DFT results

Within HSE06 on r2SCAN geometries, the recoil ejection of HfCl from the surface of chlorinated monoclinic HfO2(-111), with 2.3 terminal Cl and 6.9 bridging Cl per nm² (kick along the outward normal to the group HfCl as a whole with ligands that it shared with its neighbours, which has 4 Hf-O, 2 Hf-Cl and 2 Cl-Hf bonds to the surface and whose Hf lies 2.16 Å below the highest atom, 1.31 nm² cell at 0 K) (remark: not checked against measurements) is found to have a single-point removal energy of neutral HfCl with no geometry optimization of 19.01 eV.